DFT results

Crystal  System  Theory  Remark  Mean Bader charge on the bonded Si neighbors before the kick [e]
H-passivated Si(110) (one H per top-layer Si) after substitution of F for H at 2.4 nm⁻²  recoil ejection of F from the surface, primary knock-on atom F in the topmost position, 1 F–Si bond to the slab, directed along the normal toward vacuum, 1.25 nm² cell, 0 K  DFT (r2SCAN)  Bader's method divides the host's own bonds unreliably  0.87